At the r2SCAN level, TiIr (space group Cmmm) shows a formation energy from the elements of -0.96 eV per atom.
At the r2SCAN level, triclinic O$_{4}$PbRb$_{4}$ (space group P$\bar{1}$, No. 2) shows a formation energy from the elements of -1.36 eV per atom.
At the r2SCAN+rVV10 level, Cs2Mo3Re3Sb3Se3 (space group P-6) shows a formation energy from the elements of -0.39 eV per atom.
According to r2SCAN, orthorhombic AlCoGe (space group Pnma, No. 62) has a formation energy from the elements of -0.23 eV per atom.
According to r2SCAN+rVV10, Y2Si2O7 (space group P2/c) has a formation energy from the elements of -3.51 eV per atom.
At the r2SCAN+rVV10 level, tetragonal Al$_{2}$CsIn$_{2}$Sb$_{3}$Te$_{2}$ (space group P$\bar{4}$m2, No. 115) shows a formation energy from the elements of -0.49 eV per atom.
According to r2SCAN, KLiAu (space group P4/nmm) has a formation energy from the elements of -0.30 eV per atom.
At the r2SCAN level, Mn2Fe3GeSi2 (space group Cmcm) shows a formation energy from the elements of -0.24 eV per atom.
According to r2SCAN+rVV10, YGeTe (space group P-3m1) (no spin) has a formation energy from the elements of -0.97 eV per atom.
According to r2SCAN, monoclinic Ca$_{3}$CdO$_{8}$ (space group P2, No. 3) has a formation energy from the elements of -1.76 eV per atom.
At the r2SCAN+rVV10 level, orthorhombic Cd$_{2}$Hg$_{2}$SeTe$_{3}$ (space group Pmm2, No. 25) shows a formation energy from the elements of -0.36 eV per atom.
According to r2SCAN, orthorhombic As$_{2}$CsGaLiNa (space group Pbcm, No. 57) has a formation energy from the elements of -0.67 eV per atom.
According to r2SCANh, rhombohedral Al$_{2}$C$_{3}$Sc$_{2}$ (space group R$\bar{3}$m, No. 166) has a formation energy from the elements of -0.62 eV per atom.
According to r2SCAN, Pd5AuSn2 (space group Cmmm) has a formation energy from the elements of -0.43 eV per atom.
At the r2SCAN level, tetragonal Pm$_{5}$Si$_{3}$ (space group I4/mcm, No. 140) shows a formation energy from the elements of -0.69 eV per atom.
According to r2SCAN, cubic Ga$_{2}$Ho$_{3}$Ni$_{6}$ (space group Im$\bar{3}$m, No. 229) has a formation energy from the elements of -0.57 eV per atom.